Computed values

At the hybrid DFT (HSE06) level, a sheet of Bi3SbS6 (remark: doubtful) shows an ionisation energy of 6.47 eV.